DFT results

With DFT (PBE), we obtain for a neutral Ni vacancy in L12 MnNi3 in Pm-3m (32-atom cell) a density of states within about 0.4 eV of the Fermi level of 1.077 states/eV per atom, a spin polarisation near the Fermi level of 2.06 %, a net spin moment of the cell of 37.85 μB and a largest spin moment on one atom of 3.334 μB.